At the DFT-PBEsol level, Al5GaP6 (#157) ((0001) plane strained biaxially by +1.6%) shows a volume of 21 Å³/atom.